First-principles data

[LAK on r2SCAN geometries] amorphous InGaZnO4 quenched at 3 K/ps, O atom (of those within 4 Å) whose 1s level changes most at interstitial H (charge -1) (remark: such values missed their lab check; a learned potential made the glass; most sites include a lasting rearrangement of the glass; most sites probably have a lower form): average magnitude of C_Q = e²qQ/h for ¹⁷O over the 4 sites with a bonding environment of 1 In and 2 Ga = 4.74 MHz, size of the quadrupole coupling C_Q of ¹⁷O (mean over the 3 sites where it's bonded to 1 In, 1 Ga and 1 Zn) = 4.33 MHz, size of the quadrupole coupling C_Q of ¹⁷O (mean over the 3 sites where it's bonded to 1 In, 1 Ga and 2 Zn) = 2.90 MHz